First-principles data

SOGGA predicts that the Ca_Ba defect in laurionite-type BaHOI (sublattice concentration 1/8) (remark: doubtful: it includes the strain energy of another functional's geometry) has a ΔE_sub of 0.3 eV.

r2SCAN+SOC predicts that the Ge_B defect in Ga₂AlBN₄ in P4̄2m, no. 111 (sublattice concentration 1/4) has a ΔE_sub of 2.8 eV.

r2SCAN+SOC gives the Sb_As defect in ordered InP₀.₅As₀.₅ in P4/mmm, no. 123 (sublattice concentration 1/8) (remark: doubtful: it includes the strain energy of another functional's geometry) a ΔE_sub of 0.6 eV.

DFT (PBEsol) predicts that the Se_S defect in Sc₄InS₂ in P2₁/m, no. 11 (sublattice concentration 1/8) has a ΔE_sub of 0.9 eV.

PBEsol+D3(BJ) predicts that the Cu_Zn defect (site 6 of 8) in ordered ZnS₀.₃₇₅Te₀.₆₂₅ in Pm, no. 6 (sublattice concentration 1/16) (remark: doubtful: it includes the strain energy of another functional's geometry) has a ΔE_sub of 0.9 eV.

r2SCAN+rVV10 gives the Cu_Cr defect in CaCrNiAs₂ in I4̄m2, no. 119 (sublattice concentration 1/5) (remark: doubtful: it includes the strain energy of another functional's geometry) a ΔE_sub of 0.7 eV.

OFR2 predicts that the Li_Cd defect (next to 4 Se) in ordered Mg₀.₂Cd₀.₈S₀.₆Se₀.₄ in Cm, no. 8 (sublattice concentration 1/12) (remark: doubtful: it includes the strain energy of another functional's geometry) has a ΔE_sub of 0.0 eV.

DFT (PBEsol) predicts that the La_Ca defect (8-fold site) in Ca₃RhZn₃ in P1̄, no. 2 (sublattice concentration 1/12) has a ΔE_sub of -0.3 eV.